Simulation summary

formula, space group, case, theory, remark, result, experiment
Al1 Ga1 N5 Sc3, Imm2, biaxially strained by +1.5% in the (010) plane, GGA-PBE, doubtful, static dielectric constant ε_0 79.4, -
Bi5 Ga1 In4, R3m, "+2.25% equibiaxial strain in (0001), other strain components zero", PBE+D4, doubtful, "near-Fermi-level density of states (DOS, window half-width ≈ 0.2 eV) 0.153 states/eV per atom", -
Al1 In4 N2 Sb3, R3m, -, GGA-PBEsol, -, cell volume per atom 25.6 Å^3/atom, -
As1 Ga2 In2 N3, Pmm2, biaxially strained by +1% in the (100) plane, MACE-MPA-0 (machine-learned potential), -, cell volume per atom 16.5 Å^3/atom, -
lonsdaleite (carbon), -, biaxially strained by +0.8% in the (0001) plane, non-SCC DFTB (tight binding), -, calculated minimum vertical band gap 7.282 eV, unstrained C (diamond): smallest direct gap 7.3 eV (E0' transition)
F6 Pb2 Zn1, Immm, lattice parameters set to Sn2ZnF6 values, rev-vdW-DF2, -, mean nearest-neighbour distance 2.225 angstrom; average distance from the Pb site to its 6 nearest neighbors 2.472 angstrom, -
cobalt(II) oxide, P63/mmc, -, GGA-PBEsol, -, net magnetization 0.00 μ_B/atom, -
Cd5 F5 Li1 O3, R3m, biaxially strained by -1% in the (0001) plane, GGA-PBEsol, -, E_strain 1.061 meV per atom; half-trace of the in-plane stress tensor (compression negative) -1.066 GPa, -
Co3 Ru1 Si4, R3, biaxially strained by -2% in the (0001) plane, MACE-MPA-0 (machine-learned potential), -, cell volume per atom 11.2 Å^3/atom, -
yttrium orthoaluminate, R32, -, optB86b-vdW, doubtful: it includes the strain energy of another functional's geometry, formation energy per atom -3.37 eV per atom, "YAlO3 (perovskite, Pnma): formation enthalpy -1813.4 kJ/mol, or -3.7589 eV/atom (298 K)"
Ge3 N8 Si3, R-3m, uniaxial [1-100] strain of +3.6%, GGA-PBEsol, -, "uniaxial stress (+ tensile, − compressive) 17.43 GPa", -
lead titanate, P4mm, biaxially strained by +2.4% in the (001) plane, HSEsol, -, calculated VBM–CBM gap 2.71 eV, -
Hf1 Se2 Te2 Zr1, P2/m, uniaxial [001] strain of -1.2%, r²SCAN+D3(BJ), -, cell volume per atom 28.2 Å^3/atom, -
kappa-Fe3AlC, -, -, GGA-PBEsol, -, calculated VBM–CBM gap 0.00 eV, -
CdCu3O4, Pm, at 10 GPa, r²SCAN+SOC, -, total DOS at the Fermi energy 0.528 states/eV per atom, -
Al1 B5 N6, Amm2, at a pressure of 1.5 GPa, PBE+D3(BJ), -, calculated minimum vertical band gap 2.776 eV, -